## LiZrSn [F-43m]
a learned potential, on a structure that the potential relaxed and DFT didn't results
volume by a learned potential, on a structure that it relaxed and DFT didn't: 19.59 Å³ per atom
formation energy by a learned potential, on a structure that it relaxed and DFT didn't: -0.133 eV per atom
energy above rivals by a learned potential, on a structure that it relaxed and DFT didn't: 439 meV per atom